{"compound": "wurtzite SiC", "system": "-0.8% biaxial strain in the (10-10) plane", "method": "DFT (PBEsol)", "c-axis length [Å]": 5.017, "calculated density [g cm⁻³]": 3.245, "average distance from each atom to its closest neighbor [Å]": 1.878, "shortest bond length from Si to its first coordination sphere [Å]": 1.878, "longest Si bond length in the first coordination shell [Å]": 1.888, "strain component in the direction normal to (10-10) [%]": 0.282, "experiment": "unstrained SiC (2H (wurtzite), P63mc): a = 3.08, c = 5.05 Å; unstrained SiC (2H wurtzite, P63mc): density 3.2 g/cm³ (single crystal, X-ray density, X-ray diffraction)"}
{"compound": "Ga1 In1 La1", "space_group": "P-6m2, No. 187", "system": "+0.75% biaxial strain in the (10-10) plane", "method": "DFT (PBEsol)", "c-axis length [Å]": 4.410, "calculated density [g cm⁻³]": 6.890, "average distance from each atom to its closest neighbor [Å]": 2.866, "shortest bond length from In to its first coordination sphere [Å]": 2.602, "longest In bond length in the first coordination shell [Å]": 2.612, "strain component in the direction normal to (10-10) [%]": -0.408}